{"formula": "cubic Ba2ZrTiO6", "sg": "Fm-3m", "case": "-1% equibiaxial strain in (001)", "xc": "rigid-ion Morse (force field)", "strain-induced change in total energy [meV/atom]": 2.420, "mean in-plane stress (negative in compression) [GPa]": -2.882}
{"formula": "orthorhombic TiTaGe2Si2", "sg": "F222", "case": "-0.8% equibiaxial strain in (001)", "xc": "DFT-LDA", "longest Ta bond length in the first coordination shell [Å]": 2.792, "out-of-plane strain ε⊥ for the (001) orientation [%]": 0.362}
{"formula": "CuAu-ordered InGaP2", "sg": "P-4m2", "xc": "DFT (PBE)", "a-axis length [Å]": 4.041, "c-axis lattice parameter [Å]": 5.767, "ρ [g/cm^3]": 4.346, "mean nearest-neighbour distance [Å]": 2.449}
{"formula": "Li2NbSbO6", "sg": "R3", "xc": "HSE06@PBE", "calculated direct band gap [eV]": 4.909}
{"formula": "orthorhombic Mg3FeB8", "sg": "Cmmm", "case": "+1% equibiaxial strain in (001)", "xc": "DFT (PBE)", "calculated bandgap [eV]": 0.00}
{"formula": "tetragonal HfPbSi2O8", "sg": "I-4m2", "xc": "rSCAN", "calculated bandgap [eV]": 1.40}
{"formula": "cubic AuBe", "sg": "Pm-3m", "xc": "PET-OMat-S (machine-learned potential)", "bulk modulus B [GPa]": 138}
{"formula": "cubic SrTiO3", "case": "+1.6% strain along the [111] axis, no transverse cell relaxation", "xc": "PBE+U", "lowest ω_opt(Γ) (< 0 if imaginary) [cm-1]": 83.81}
{"formula": "tetragonal RuCoPtSi6", "sg": "I4mm", "xc": "DFT (PBEsol)", "mean density of states in a window of roughly ±0.2 eV centred on EF [states/eV per atom]": 0.399}
{"formula": "orthorhombic Ga2AlSb3", "sg": "Imm2", "case": "uniaxial strain ∥ [100]: +2%", "xc": "DFT (PBE)", "lowest ω_opt(Γ) (< 0 if imaginary) [cm-1]": 54.00}
{"formula": "FeNbO4", "sg": "Cmmm", "case": "no spin", "xc": "DFT-LDA", "remark": "doubtful", "mean density of states in a window of roughly ±0.4 eV centred on EF [states/eV per atom]": 0.750}
{"formula": "hexagonal Ni2Ge", "sg": "P63/mmc", "case": "lattice fixed to that of Pd2Ge", "xc": "DFT-LDA", "mean density of states in a window of roughly ±0.2 eV centred on EF [states/eV per atom]": 0.943, "maximum local spin moment [μ_B]": 0.000}